DFT results

Q: What does transition-state theory on ωB97M-V//r²SCAN+rVV10 give for the reaction O-H* + BuCHCH2 → O-(BuCHCH2·H)* (BuCHCH2 = 1-hexene) on a-SiO2 slab with 4.1 surface OH per nm² (10 Pa gas pressure, 1.45 nm² cell) (remark: r2SCAN+rVV10 missed its lab check on sticking probabilities; a higher saddle may lie on the way; an unconfirmed saddle; an upper limit; from a constrained structure, not a true saddle; one patch of a glass that a learned potential made; the slab has a lower form)?
A: The Arrhenius activation energy of the surface reaction starting from the adsorbed state at 250 °C is 1.73 eV, the log10(k/s⁻¹) from the adsorbed state at 250 °C is -4.0, the log10 of the rate constant of the reverse reaction in s⁻¹ at 250 °C is -5.8 and the log₁₀ of the forward reaction rate per surface site (s⁻¹) at 250 °C, back reaction ignored is -9.9.